DFT results

Q: What does r²SCAN give for HfCrN2 (P-6, hexagonal) (remark: not the ground state; doubtful)?
A: The volumetric mass density is 10.12 g cm⁻³, the mean NN distance is 2.012 angstrom, the unit-cell parameter a is 5.097 angstrom, the c lattice constant is 5.656 angstrom and the mean first-shell distance at the Cr site is 2.031 angstrom.

Q: What does PBEsol give for pyrite-type HAlO2 (relaxed from P213)?
A: The volumetric mass density is 3.684 g cm⁻³, the mean NN distance is 1.380 angstrom, the unit-cell parameter a is 4.764 angstrom and the shortest interatomic distance involving Al is 1.954 angstrom.
In the lab, HAlO2 (phase not stated) shows a density of 3.01 g/cm³.